## Al2NiY in #63
r²SCAN results
shear modulus of elasticity: 64.2 GPa
Young's modulus E: 158 GPa